First-principles data

Compound, Symmetry, System, Functional, Remark, Result
cubic strontium ferrate(IV), -, "Sc incorporated on the Sr sublattice, 1 in 7", HISS, -, cell spin magnetic moment 29 Bohr magnetons; max. atomic spin moment m_s 3.766 Bohr magnetons
Ca2PtAu, "P4/mmm, tetragonal", "(110) face, 12.4 Å film", DFT-r2SCAN, -, surface energy γ 0.78 J m⁻²
alpha-lithium oxide, -, "(311) face, 5.5 Å film", DFT-HSE06, -, valence band maximum below the vacuum level 4.53 eV
SrCuTaS4, "P21/m, monoclinic", "(010) face, 8.3 Å film", DFT-r2SCAN, -, valence band maximum below the vacuum level 5.85 eV
Y3Pd2, R-3, "neutral H interstitial, 30-atom cell", HISS, -, density of states within about 0.4 eV of the Fermi energy 0.737 states/eV per atom
Te4As3PS2, "Cm, monoclinic", -, PET-OMAD-S+D3(BJ) (machine-learned potential), -, enthalpy of formation -0.07 eV/atom
Ba2Nb5O9, "P4/mmm, tetragonal", "Lu incorporated on the Ba sublattice, 1 in 4", HSEsol, -, density of states within about 0.4 eV of the Fermi energy 0.164 states/eV per atom
Pd8InGa2, "Immm, orthorhombic", "(001) face, 18.2 Å film", mBEEF, -, calculated bandgap energy 0.00 eV
gallium selenide (GaSe), -, two-dimensional crystal, mTASK, -, CBM depth below vacuum 2.59 eV
ScPd4Ga2Al, "R-3m, rhombohedral", "(10-10) face, 6.3 Å film", DFT-HSE06, doubtful: it includes the strain energy of another functional's geometry, surface energy γ 1.41 J m⁻²
iron(III) tantalate (FeTaO4), "C2/m, monoclinic", -, DFT-r2SCAN, -, calculated bandgap energy 1.24 eV
Y2Pd2In, P4/mbm, -, r2SCAN+rVV10, -, density of states within about 0.4 eV of the Fermi energy 0.538 states/eV per atom
LaPSe, "Pnma, orthorhombic", -, PET-OMAD-S+D3(BJ) (machine-learned potential), -, G_H 24.77 GPa; E_VRH 64.27 GPa; highest Γ-point phonon frequency of the simulation cell 406.2 cm^-1; isotropic Poisson ratio (VRH) 0.297; longitudinal acoustic velocity (polycrystalline average) 3.808 km s⁻¹; transverse sound velocity v_t of the polycrystalline aggregate 2.046 km s⁻¹
Ga6PAs5, "C2, monoclinic", "(100) face, 11.9 Å film", PBEsol+D3(BJ), -, calculated bandgap energy 0.90 eV
MgRuGa, Amm2, "(100) surface, 10.5 Å film", HISS, -, work function 4.29 eV
NbPt2SeS2Te3, "Cm, monoclinic", -, r2SCAN+rVV10, -, enthalpy of formation -0.46 eV/atom